DFT (r2SCAN) gives SrMgCu2Zn [Imm2] an orbital-resolved DOS at E_F for Sr 4d (eV⁻¹ per Sr atom) of 0.79, an orbital-resolved DOS at E_F for Cu 3d (eV⁻¹ per Cu atom) of 0.070 and an orbital-resolved DOS at E_F for Zn 3d (eV⁻¹ per Zn atom) of 0.006.